hexagonal NbN(10-10) on top of rhombohedral CuAlO₂(01-12) / r2SCAN+rVV10 (remark: this method failed a lab check: work of separation) / work of separation: 2.03 J/m²
Si₂CN₄(100)/GeAsSe(001) interface / r2SCAN+rVV10 with HSE06 band edges / valence offset (film less substrate): -1.42 eV / conduction offset (film less substrate): 2.07 eV
Pd/BAs(110) interface / r2SCAN with HSE06 band edges (remark: this method failed a lab check: a barrier's change between two contacts on one III–V crystal; this method failed a lab check: a barrier's change between two nitrides or other such compounds on Si or Ge) / electron barrier: 1.38 eV / hole barrier: 0.38 eV
Cd3Mg on amorphous ZrO2 / r²SCAN (remark: a learned potential made the glass; this method failed a lab check: effective work function on HfO₂) / effective work function: 3.640 eV
cubic TaN(100) on top of Si(100) / r2SCAN+rVV10 / shortest distance across: 1.82 Å / interface dipole: -1.61 eV
AuSn₄(001) on top of TaO₂(110) / r2SCAN+rVV10 / work of separation: 1.02 J/m² / shortest distance across: 2.22 Å / contact potential: 0.63 eV
Fm-3m Au(111) on Cmc21 Si2N2O(010) / r2SCAN+rVV10 / shortest distance across: 2.22 Å / interface dipole: -0.64 eV
NiAl(110)/AgGaS₂(101) stack / r2SCAN+rVV10 with HSE06 band edges (remark: this method failed a lab check: a barrier's change between two metals on one substrate) / electron barrier: 0.72 eV / hole barrier: 1.55 eV
NbGa₃/diamond(110) interface / r²SCAN / interface energy: 3.76 J/m²
TaRu/Ge(001) interface / r2SCAN with HSE06 band edges (remark: this method failed its lab check) / electron barrier: 0.58 eV / hole barrier: 0.07 eV
a-SiO₁.₄₅N₀.₃₆ deposited on Ga₂AsP / dielectric-dependent PBE0 (remark: a learned potential made the glass; this method failed its lab check) / theoretical insulator gap: 7.400 eV
Al₃W/a-Al₂O₃ / r²SCAN (remark: a learned potential made the glass) / work function of the parted electrode: 4.223 eV / unrelaxed work of separation: 1.502 J/m²
Ti₂Ga/SiGe(001) interface / r²SCAN / interface energy: 0.40 J/m²
Hg0.25Cd0.75Se0.375Te0.625/Cd0.625Mg0.375Se0.0625Te0.9375 on CdTe(001) / HSE06 + SOC / electron barrier from the first layer into the second: 0.899 eV / hole barrier from the first layer into the second: 0.225 eV / theoretical first layer's gap: 0.634 eV / theoretical second layer's gap: 1.759 eV
AlGaN₂(110) on top of Fe(110) / r2SCAN+rVV10 (remark: this method missed its lab check) / static permittivity of the film along the normal: 8.78
Mo₂N(101)/ScAl₃N₄(010) [wurtzite (11-20)] stack / r2SCAN+rVV10 with HSE06 band edges (remark: this method failed a lab check: a barrier's change between two metals on one substrate) / electron barrier: 2.14 eV / hole barrier: 2.90 eV
MgAl₂O₄(110) on top of NiAl(110) / r2SCAN+rVV10 (remark: an idealized interface; this method failed its lab check) / inverse interface capacitance with frozen ions: 2.7 m²/F / added equivalent oxide thickness with frozen ions: 0.9 Å
Pd(001) on top of Sr-terminated SrHfO₃(010) / r2SCAN+rVV10 / spacing: 2.31 Å
amorphous La0.7Al0.3O1.5 on 4H-SiC / r²SCAN (remark: a learned potential made the glass) / insulator density: 5.406 g/cm³ / insulator's optical permittivity: 3.782
V(110) on top of cubic La₂O₃(110) / r2SCAN+rVV10 / shortest distance across: 1.86 Å / interface dipole: 4.31 eV
orthorhombic BaTiO₃(100)/Bi₂O₂S(011) interface / r2SCAN+rVV10 with HSE06 band edges / valence offset (film less substrate): -1.02 eV
hexagonal C(0001) on top of Ca₃GeO(110) / r2SCAN+rVV10 / shortest distance across: 2.33 Å / interface dipole: 1.70 eV
Sc₂Pt/Si(001) interface / r2SCAN with HSE06 band edges (remark: this method failed its lab check) / electron barrier: 0.10 eV / hole barrier: 1.02 eV
Ir(001) on top of NaF(001) / r2SCAN+rVV10 (remark: this method failed a lab check: a work of adhesion's change between two substrates) / work of separation: 0.47 J/m² / work of adhesion (at most twice the metal's surface energy): 0.47 J/m² / contact angle: 150 degrees